Simulation summary

* Sr2MgSe3 (Immm): LAK formation energy from the elements -1.89 eV/atom
* TaMoW8 (P-1): r²SCAN+SOC formation energy from the elements -0.05 eV/atom
* In2Te (P-3m1): DFT (r2SCAN) formation energy from the elements -0.28 eV/atom [measured: In2Te (phase not stated): formation enthalpy = -19 kcal/mol, or -0.275 eV/atom (298 K)]
* ordered Rb0.5Li0.5I (Cmcm): rSCAN formation energy from the elements -1.66 eV/atom
* Ta2NbWSe6 (R3): TM formation energy from the elements -0.48 eV/atom
* Y3Ga (P4/mmm): rMS-RPBEl formation energy from the elements -0.31 eV/atom
* Ti2TaBi (P4/mmm): DFT (r2SCAN) formation energy from the elements -0.12 eV/atom
* CsMgSbCl6 (P312): PET-OMat-S (machine-learned potential) formation energy from the elements -1.67 eV/atom
* MgSnHg2S4 (Cm): SevenNet-l3i5 (machine-learned potential) formation energy from the elements -0.44 eV/atom
* CaPdZn6 (P4/mmm): hybrid DFT (HSE06) formation energy from the elements -0.22 eV/atom
* BeHg2ZnTe4 (R3m): hybrid DFT (HSE06) formation energy from the elements -0.35 eV/atom
* Ba2Mg2SiGe (Pmc21): MACE-MPA-0 (machine-learned potential) formation energy from the elements -0.42 eV/atom